Simulation summary

Compound, Space group, observed, Functional, Remark, Bulk modulus [GPa]
2H-SiC, P63mc, "SiC (cubic, F-43m): bulk modulus 225 GPa", PET-OMat-S (machine-learned potential), -, 209
cubic Laves phase Au2Na, -, -, PBEsol, -, 88
HgNO3, R3m, -, MACE-MPA-0 (machine-learned potential), doubtful: it relaxed to a cell whose proportions differ from the given one's by over 8%, 20
YGaN2, P3m1, -, PET-OMAD-S (machine-learned potential), -, 127
RuNiSn8, I-4c2, -, SevenNet-0 (machine-learned potential), -, 65
ordered Al0.2Ga0.8As, I-4, -, PET-OMat-S+D3(BJ) (machine-learned potential), -, 68
Ta2CSi, Pmm2, -, PET-MAD-S 1.6 (machine-learned potential), -, 206
Cr, Im-3m, "bulk modulus 161.87 GPa (cubic, 298 K)", optB88-vdW, doubtful, 275
IrPtCu9Al, Imm2, -, MACE-MPA-0 (machine-learned potential), -, 149
BaSrOTe, P4/mmm, -, MACE-MPA-0+D3(BJ) (machine-learned potential), -, 41
NaBiTe2, R-3m, -, SevenNet-0 (machine-learned potential), -, 27
MnFeNi2, Pmmm, -, MEAM (force field), -, 173